With PBEsol ΔSCF on r2SCAN+rVV10 geometries, we obtain for a surface Ru atom (bonded to 9 Ru, and to Cl of the adsorbate; 1.2 Å below the adsorbate-free surface's top heavy atom; one of 2 alike) beside intact adsorbed NbCl5 on Ru(0001) surface with a 1/4 ML p(2×2) oxygen adlayer in hcp hollow sites (areal coverage of 0.99 per square nanometer) (remark: its lab check passed, but had no case like this) a Ru 3d5/2 core-level binding energy relative to EF (calibrated against one experimental peak) of 279.71 eV and a Ru 3d5/2 core-level shift with respect to the substrate line of -0.29 eV.